DFT results

With GGA-PBEsol, we obtain for F6 Mo1 Sr1(110) surface (space group I4/m) (8.7 Å film) (remark: doubtful: the average over energy may be far from the value at the Fermi level itself, and can even change the other way) an average DOS within approximately ±0.2 eV of the Fermi level of 0.769 states/eV per atom.
With DFT-LDA, we obtain for Ag1 Cu7(100) surface (space group I4/mmm) (9.1 Å film) an average DOS within approximately ±0.2 eV of the Fermi level of 0.279 states/eV per atom.
With HSE12s, we obtain for Fe5 Sn1(010) surface (space group C2/m) (8.2 Å film) an average DOS within approximately ±0.2 eV of the Fermi level of 0.290 states/eV per atom, a spin polarization near the Fermi level of -21.13 % and a largest atomic spin magnetic moment of 3.368 Bohr magnetons.
Calculations on Au1 Ba1 Mg2(11-20) surface (space group R3m) (9.6 Å film) with WC yield an average DOS within approximately ±0.2 eV of the Fermi level of 0.789 states/eV per atom.